Tricarbonyl(trimethylenemethane)ruthenium adsorbed on clean copper (110) surface (1.08 nm² of surface per supercell) was studied in rev-vdW-DF2//r2SCAN+rVV10 (remark: this method missed its lab check on desorption; the adsorbed molecule has a nearly broken bond), where its molecular E_ads, negative for exothermic adsorption equals -2.10 eV. Within optB88-vdW//r2SCAN+rVV10, bis(ethylcyclopentadienyl)ruthenium adsorbed on a full inhibitor layer of 2,2,6,6-tetramethyl-3,5-heptanedione (enol) (bound by Hthd → C11H19O2* + ½ H2; 1.7 per nm²) on clean TiN(100) (1.78 nm² of surface per supercell) (remark: not checked against measurements; its electronic state is in doubt) is found to have a molecular E_ads, negative for exothermic adsorption of -0.90 eV.